## ordered InAs0.25P0.75 (space group I-42m)
r²SCANh results
formation energy: -0.41 eV/atom

## Zn4Sb2O9 (space group P-3c1)
HSE results
formation energy: -1.44 eV/atom